{"formula": "amorphous SiO2 with 4.1 Si-CH3 per nm²", "case": "C atom (in a molecule with no bond to the surface; bonded to H, 2 C and Hf; one of 8 alike) of intact adsorbed Hf(MeCp)2Me(OMe), coverage 0.69 per nm²", "xc": "HSE06 ΔSCF on r2SCAN+rVV10 geometries", "remark": "not checked against measurements; one small patch, and a learned potential made the glass", "core-level C 1s binding-energy shift (relative to C bonded to H, 2 C and Hf in gaseous Hf(MeCp)2Me(OMe), 1.42, 1.42 and 2.50 Å from its heavy neighbours) [eV]": -0.92}